Calculated properties

According to MACE-MPA-0 (machine-learned potential), Au substituting for Ca in CaGe2O5 [Pbam] (1 in 4) (remark: doubtful) has an energy of substitution of 8.66 eV.
According to MACE-MPA-0 (machine-learned potential), W substituting for Zr in Zr2RhPt3Si4 [P-4m2] (1 in 8) has an energy of substitution of 4.08 eV.
According to HSE06, the point defect $\mathrm{Li_{Cu}}$ in dicalcium cuprate (Ca$_{2}$CuO$_{3}$) [Immm] (site fraction 1/5) has an energy of substitution of -1.88 eV.
According to r²SCAN, the point defect $\mathrm{Bi_{Se}}$ (next to 1 Cu and 2 Sc) in BaCuScSe$_{3}$ [P2$_{1}$/m] (site fraction 1/12) has an energy of substitution of 3.52 eV.
According to HSE06, the point defect $\mathrm{Bi_{S}}$ in BeCd$_{3}$S$_{4}$ [P-43m] (site fraction 1/16) (remark: doubtful: it includes the strain energy of another functional's geometry) has an energy of substitution of 3.54 eV.
At the PBEsol level, the point defect $\mathrm{As_{Ge}}$ in Co$_{3}$Ge$_{2}$Sr [P6/mmm] (site fraction 1/12) shows an energy of substitution of -0.37 eV.
According to r2SCAN+rVV10, Ge substituting for Ga (site 4 of 4) in HgGa4Sb4Se [R3m] (1 in 16) (remark: doubtful: it includes the strain energy of another functional's geometry) has an energy of substitution of 1.21 eV.
According to LAK, the point defect $\mathrm{In_{Mo}}$ in MoNTa [P4/nmm] (site fraction 1/8) (remark: doubtful: it includes the strain energy of another functional's geometry) has an energy of substitution of 2.46 eV.
At the PBEsol level, the point defect $\mathrm{Au_{Ag}}$ in AgGa$_{2}$PtSr [Cmme] (site fraction 1/6) shows an energy of substitution of -0.67 eV.
At the PBEsol level, the point defect $\mathrm{Nb_{Sn}}$ in Ba$_{3}$MnO$_{9}$Sn$_{2}$ [P-3m1] (site fraction 1/4) (remark: doubtful) shows an energy of substitution of -4.45 eV.
According to rev-vdW-DF2, the point defect $\mathrm{Sb_{Se}}$ (next to 3 Nb) in MoNbS$_{2}$Se$_{2}$ [P3m1] (site fraction 1/8) has an energy of substitution of 1.47 eV.
At the HSE06 level, the point defect $\mathrm{Si_{Ga}}$ in As$_{2}$Ga$_{2}$InSb [I-4m2] (site fraction 1/10) (remark: doubtful: it includes the strain energy of another functional's geometry) shows an energy of substitution of 1.58 eV.
At the r²SCAN level, Pb substituting for Nb in delta′-NbN [P63/mmc] (1 in 18) shows an energy of substitution of 6.56 eV.
According to r2SCAN+SOC, the point defect $\mathrm{Sc_{Zr}}$ in rock-salt zirconium carbide (site fraction 1/16) has an energy of substitution of 0.97 eV.
According to r2SCAN+rVV10, Ge substituting for Ga (site 2 of 2) in BaGa4O7 [Pmn21] (1 in 16) (remark: doubtful: it includes the strain energy of another functional's geometry) has an energy of substitution of 2.47 eV.
At the r²SCAN level, the point defect $\mathrm{Ge_{Co}}$ in CoCuGaO$_{4}$ [Imma] (site fraction 1/4) (remark: not the ground state; doubtful) shows an energy of substitution of -1.71 eV.
At the r2SCAN+SOC level, I substituting for S in chalcopyrite CuInS2 [I-42d] (1 in 16) shows an energy of substitution of 1.84 eV.
At the PBEsol level, the point defect $\mathrm{I_{Se}}$ (site 2 of 3) in CdMg$_{2}$Se$_{3}$ [Cc] (site fraction 1/18) shows an energy of substitution of 1.48 eV.
According to PBEsol, the point defect $\mathrm{Na_{Mo}}$ in A15 trimolybdenum silicide [Pm-3n] (site fraction 1/24) has an energy of substitution of 3.53 eV.
At the r2SCAN+rVV10+SOC level, the point defect $\mathrm{Pb_{Al}}$ in AlFr$_{2}$Sb$_{2}$ [C2/c] (site fraction 1/6) (remark: doubtful: it includes the strain energy of another functional's geometry) shows an energy of substitution of 0.42 eV.
According to PET-OMAD-S (machine-learned potential), the point defect $\mathrm{Pd_{Si}}$ in ThSi2-type yttrium disilicide [I4$_{1}$/amd] (site fraction 1/20) has an energy of substitution of -2.35 eV.
At the HSE06 level, the point defect $\mathrm{Ni_{Pd}}$ in AgCa$_{4}$Pd [P4/mcc] (site fraction 1/4) shows an energy of substitution of 1.74 eV.
According to r2SCAN+rVV10, Cd substituting for Ag in Fe2AgS3 [Cmce] (1 in 4) has an energy of substitution of -0.46 eV.
At the LDA level, the point defect $\mathrm{Bi_{Ti}}$ (next to 3 C and 1 N) in C$_{3}$N$_{2}$Ti$_{8}$ [C2/m] (site fraction 1/16) (remark: doubtful: it includes the strain energy of another functional's geometry) shows an energy of substitution of 6.15 eV.